Calculated properties

Compound; Symmetry; Case; Functional; Result
VOF2; Imm2, no. 44; uudd state; rev-vdW-DF2; average nearest-neighbor distance 1.801 Å
ordered Hf0.25Zr0.25Ti0.5Si2; Pm, no. 6; under biaxial strain of +1.6% in the (100) plane; DFT (PBEsol); average volume per atom 15.4 Å3/atom
PuGe; Pnma, no. 62; under biaxial strain of +0.5% in the (100) plane; HSE12; "N(E) within ~0.2 eV of E_F 0.268 states/eV per atom; spin polarization P close to the Fermi level 6.63 %; maximum site-projected spin moment 5.018 Bohr magnetons"
Ba2IrN6; Fm-3m; -; WC; N(E) within ~0.2 eV of E_F 1.240 states/eV per atom